Computed values

Task: estimate the DFT (LDA) result for orthorhombic indium(I) bromide (#63).
Answer: hole conductivity effective mass (directional harmonic mean) 0.213 mₑ